First-principles data

Q: What does r2SCAN+rVV10 give for the band of the antisymmetric N-C stretch of CH3 bonded to N (mixed with the rock of CH3 bonded to N; the lower in wavenumber of 2 such; one mode per cell) at the reacting site after the step O-Mo(NMe2)3* → O-MoH(NMe2)2* + MeN=CH2 (earlier: Mo(NMe2)4 binds at O-H and loses NMe2 as HNMe2) on Q³ α-cristobalite SiO2(101) surface (4.9 SiOH nm⁻²) (A_cell = 1.6 nm²) (remark: such values missed their lab check in r2SCAN+rVV10; the product may have lower forms)?
A: The harmonic frequency is 1021 cm⁻¹ and the harmonic frequency with H replaced by D is 807 cm⁻¹.

Task: estimate the rev-vdW-DF2 result for the band of the rock of CH3 bonded to Si (mixed with the antisymmetric Si-C stretch of CH3 bonded to Si; the 2nd highest in wavenumber of 3 such; 2 modes per cell) at the reacting site after the step O-H* + SiMe3(NMe2) → O-SiMe3* + HNMe2 on amorphous InGaZnO4 surface with 6.9 OH groups per nm² (A_cell = 1.2 nm²) (remark: such values missed their lab check in r2SCAN+rVV10; one small patch, and a learned potential made the glass; the product may have lower forms).
Answer: harmonic freq. (intensity-weighted avg.) 733 cm⁻¹

Task: estimate the r2SCAN+rVV10 result for the band of the W-C stretch of C bonded to O, Ru and W (mixed with the skeletal bend at C bonded to O and W; skeletal bend at W bonded to four C and four Ru; 2 modes per cell) at the reacting site after the step W(CO)5* → W(CO)4* + CO* (earlier: W(CO)6 dissociates at its bond to CO) on pristine Ru(0001) (A_cell = 1.0 nm²) (remark: such values missed their lab check in r2SCAN+rVV10; the product may have lower forms).
Answer: harmonic freq. (intensity-weighted avg.) 475 cm⁻¹

Q: What does r2SCAN+rVV10 give for the band of the wag of SiH2 bonded to Ge and Si (mixed with the twist of SiH2 bonded to Ge and Si; rock of SiH3 bonded to Si; one mode per cell) at the reacting site after the step Si2H6(g) → Si2H5* + H* (at neighbouring atoms of two dimers in one row (bare Ge and bare Ge)) on pristine Ge(001)(2×1) (A_cell = 2.6 nm²) (remark: the product may have lower forms)?
A: The harmonic frequency is 667 cm⁻¹ and the harmonic frequency with H replaced by D is 512 cm⁻¹.

Q: What does DFT-r2SCAN give for the H_i–Si_B pair in zinc-blende BAs (charge 0, C3v symmetry, local vibrational mode: the 3rd highest of 4, mostly of atoms other than the defect's H, 2-fold degenerate, in a phonon gap) (remark: its lab check passed, but had no case like this)?
A: The harmonic vibrational frequency is 516 cm⁻¹ and the harmonic vibrational frequency (64-site supercell, single k-point) is 512 cm⁻¹.

Q: What does DFT-PBEsol give for the band of the twist of NH2 bonded to Hf and Si (mixed with the rock of NH2 bonded to Si; the higher in wavenumber of 2 such; one mode per cell) at the reacting site after the step N-H* + N-Hf(NH2)3* → (N)2Hf(NH2)2* + NH3 (earlier: HfCl4 binds at N-H and loses Cl as HCl, then NH3 replaces the grafted group's Cl with NH2, releasing HCl (three times)) on β-Si3N4(0001) with 6.0 NH2 and 6.0 NH per nm² (1.5 nm² cell) (remark: such values missed their lab check in r2SCAN+rVV10; the product may have lower forms)?
A: The harmonic frequency is 957 cm⁻¹.

Task: estimate the rev-vdW-DF2 result for the band of the symmetric Ga-Cl stretch of Cl bonded to Ga (mixed with the Si-Ga stretch of Ga bonded to two Cl and Si; motion of the slab's own bonds; one mode per cell) at the reacting site after the step GaCl3(g) → GaCl2* + Cl* (at two bonded surface atoms (bare Si and bare Si)) on otherwise H-covered Si(110) (1.3 nm² cell) (remark: the product may have lower forms; less sure, as it couples to atoms that were held).
Answer: harmonic frequency 410 cm⁻¹

Q: What does DFT-PBEsol give for the band of the bend of CH bonded to two C (mixed with the C-C stretch of CH bonded to two C; the 2nd highest in wavenumber of 9 such; one mode per cell) at the reacting site after the step OH* + aniline → NHPh* + H2O on OH-covered monoclinic HfO2(-111) (2.3 terminal OH nm⁻², 2.3 bridging OH nm⁻²) (A_cell = 1.3 nm²) (remark: such values missed their lab check in r2SCAN+rVV10; the product may have lower forms)?
A: The harmonic frequency is 1435 cm⁻¹.

Task: estimate the DFT-r2SCAN result for the N_i–B_Ga pair in wurtzite GaN (P63mc) (charge 0, Cs symmetry, local vibrational mode: the 4th highest of 10) (remark: may lie within the host's longitudinal optical band).
Answer: harmonic vibrational frequency 786 cm⁻¹, ω_harm (defect B: ¹¹B → ¹⁰B) 795 cm⁻¹ and mode wavenumber in the harmonic approximation (one N 1.66 Å from the defect's B labelled as ¹⁵N rather than ¹⁴N) 773 cm⁻¹

Q: What does r2SCAN+rVV10 give for the band of the antisymmetric C-H stretch of CH3 bonded to Si (6 modes per cell) at the reacting site before the step SiMe3* → SiMe2* + Me* (earlier: SiMe3(NMe2) dissociates at its bond to NMe2) on pristine Al(111) (A_cell = 1.1 nm²) (remark: such values missed their lab check in r2SCAN+rVV10)?
A: The harmonic freq. (intensity-weighted avg.) is 3067 cm⁻¹, the band position with Morse anharmonic correction is 2936 cm⁻¹ and the harmonic frequency with H replaced by D is 2268 cm⁻¹.

Task: estimate the RPBE at r2SCAN's lattice result for the H_i–Vac_O pair in tetragonal ZrSiO4 (I41/amd) (charge -3, C1 symmetry, local vibrational mode: the 2nd highest of 3).
Answer: harmonic vibrational frequency 1225 cm⁻¹

Task: estimate the PBEsol at r2SCAN's lattice result for the Vac_La–Al_La pair in A-type La2O3 (charge -3, C1 but nearly Cs symmetry, local vibrational mode: the highest of 4) (remark: its lab check passed, but had no case like this).
Answer: harmonic vibrational frequency 669 cm⁻¹

Q: What does r2SCAN+rVV10 give for the band of the symmetric stretch of H bonded to Mo and Si (mixed with the antisymmetric stretch of H bonded to Mo and Si; 2 modes per cell) at the reacting site before the step SiH3* → SiH2* + H* (earlier: SiH4 dissociates at its bond to H) on bare Mo(110) (1.1 nm² cell) (remark: such values missed their lab check in r2SCAN+rVV10)?
A: The harmonic freq. (intensity-weighted avg.) is 1509 cm⁻¹ and the harmonic frequency with H replaced by D is 1073 cm⁻¹.

Task: estimate the RPBE at r2SCAN's lattice result for Ga on Al's site next to interstitial N in wurtzite AlN (P63mc) (charge +1, Cs symmetry, local vibrational mode: the only one, mainly a stretch of N-N).
Answer: harmonic vibrational frequency 1480 cm⁻¹

Q: What does r2SCAN+rVV10 give for the band of the bend of CH bonded to two C and Ru (mixed with the C-C stretch of CH bonded to two C and Ru; the 2nd highest in wavenumber of 5 such; 2 modes per cell) at the reacting site after the step O-H* + Ru(EtCp)2 → O-Ru(EtCp)* + EtCpH on hydroxylated α-Al2O3(0001), with 15.3 bridging OH per nm² (1.4 nm² cell) (remark: such values missed their lab check in r2SCAN+rVV10; the product may have lower forms)?
A: The harmonic freq. (intensity-weighted avg.) is 1215 cm⁻¹.

Q: What does HSE06 at r2SCAN's lattice give for the Vac_Hf–F_O pair in hafnon (HfSiO4) (charge -1, C1 symmetry, local vibrational mode: the 2nd highest of 3 found about its light atoms, mainly a stretch of Si-O, in a phonon gap) (remark: its lab check passed, but had no case like this)?
A: The harmonic vibrational frequency is 777 cm⁻¹.

Task: estimate the HSE06 at r2SCAN's lattice result for the Vac_As–Be_Ga pair in CuAu-I ordered InGaAs2 (P-4m2) (In and Ga in alternate (001) planes (the real alloy is mostly random), charge +2, Cs symmetry, local vibrational mode: the 2nd highest of 3).
Answer: harmonic vibrational frequency (64-site supercell, single k-point) 534 cm⁻¹

Q: What does DFT-PBEsol give for the band of the bend of SH bonded to Zn (one mode per cell) at the reacting site before the step S-H* + HfCl4 → S-HfCl3* + HCl on one-third dissociated H2S monolayer on zinc-blende ZnS(110) (one molecule per surface Zn, fragments SH and H) (A_cell = 1.2 nm²)?
A: The harmonic frequency is 547 cm⁻¹.

Task: estimate the RPBE at r2SCAN's lattice result for C on O's site next to Y on Zr's site in monoclinic ZrO2 (P21/c) (charge +3, at a 3-fold site of O, C1 symmetry, local vibrational mode: the highest of 3, mainly a stretch of O-C) (remark: its lab check passed, but had no case like this).
Answer: harmonic vibrational frequency 1286 cm⁻¹

Task: estimate the r2SCAN+rVV10 result for the band of the bend of CH bonded to two C and Ru (mixed with the skeletal bend at CH bonded to two C and Ru; the 6th highest in wavenumber of 6 such; 5 modes per cell) at the reacting site after the step RuCp2 → Ru(C5H5)* + C5H5* on Ir(111) + 1/4 ML O (fcc hollows, 2×2) (A_cell = 1.0 nm²) (remark: such values missed their lab check in r2SCAN+rVV10; the product may have lower forms).
Answer: harmonic freq. (intensity-weighted avg.) 817 cm⁻¹ and harmonic frequency with H replaced by D 665 cm⁻¹

Q: What does rev-vdW-DF2 give for the band of the rock of CH3 bonded to Al and Rh (the higher in wavenumber of 2 such; one mode per cell) at the reacting site before the step Cl* + AlMe2* → AlMe2Cl (earlier: AlMe2Cl monomer dissociates at its bond to Cl) on bare Rh(111) (1.0 nm² cell) (remark: such values missed their lab check in r2SCAN+rVV10)?
A: The harmonic frequency is 708 cm⁻¹.

Q: What does r2SCAN+rVV10 give for the band of the torsion of OH bonded to Ga (mixed with the skeletal bend at Mo bonded to Cl and three O; the 3rd highest in wavenumber of 3 such; one mode per cell) at the reacting site after the step O-H* + MoO2Cl2 → O-MoO2Cl* + HCl on (110) surface of GaAs with one OH group bonded to each outermost gallium and one hydrogen atom to each outermost arsenic (A_cell = 1.4 nm²) (remark: the product may have lower forms; less sure, as it couples to atoms that were held)?
A: The harmonic frequency is 323 cm⁻¹ and the harmonic frequency with H replaced by D is 243 cm⁻¹.

Task: estimate the r2SCAN+rVV10 result for the band of the rock of CH3 bonded to Si (mixed with the antisymmetric Si-C stretch of CH3 bonded to Si; the 2nd highest in wavenumber of 3 such; 2 modes per cell) at the reacting site after the step SiMe3(NMe2) → SiMe3* + NMe2* on Ga2O3(010) (β phase, clean surface) (A_cell = 1.4 nm²) (remark: such values missed their lab check in r2SCAN+rVV10; the product may have lower forms).
Answer: harmonic freq. (intensity-weighted avg.) 751 cm⁻¹ and harmonic frequency with H replaced by D 619 cm⁻¹

Q: What does PBEsol at r2SCAN's lattice give for Al on In's site next to Mo on In's site in bixbyite In2O3 (Ia-3) (charge +3, C1 symmetry, local vibrational mode: the highest of 3 found about its light atoms, mostly of atoms other than the defect's Al) (remark: its lab check passed, but had no case like this; the structure may be metastable in r2SCAN; further local modes may be missing; may lie within the host's longitudinal optical band)?
A: The harmonic vibrational frequency is 608 cm⁻¹.

Q: What does HSE06 at r2SCAN's lattice give for the O_i–Zr_Y pair in cubic Y2O3 (charge -2, C1 symmetry, local vibrational mode: the 2nd highest of 2) (remark: its lab check passed, but had no case like this; may lie within the host's longitudinal optical band)?
A: The harmonic vibrational frequency is 628 cm⁻¹.

Task: estimate the r2SCAN+rVV10 result for the band of the O-H stretch of OH bonded to three Ti (3 modes per cell) at the reacting site before the step O-H* + MoO2Cl2 → O-MoO2Cl* + HCl on TiN(111) capped by a complete O layer occupying the sites the next N layer would take, one O in three bearing H (A_cell = 0.9 nm²) (remark: such values missed their lab check in r2SCAN+rVV10; an idealized termination).
Answer: harmonic freq. (intensity-weighted avg.) 3779 cm⁻¹, band position with Morse anharmonic correction 3586 cm⁻¹ and harmonic frequency with H replaced by D 2751 cm⁻¹

Q: What does DFT-HSE06 give for the C_S–C_S pair in 2H-MoS2 (2H polytype, at the measured lattice, charge -1, D3h symmetry, local vibrational mode: the 2nd highest of 5, shared by the defect's C and C, 2-fold degenerate)?
A: The harmonic vibrational frequency is 704 cm⁻¹.

Task: estimate the RPBE at r2SCAN's lattice result for the Zn_Ga–Si_Ga pair in zinc-blende GaP (charge 0, Cs symmetry, local vibrational mode: the 2nd highest of 3).
Answer: harmonic vibrational frequency (64-site supercell, single k-point) 454 cm⁻¹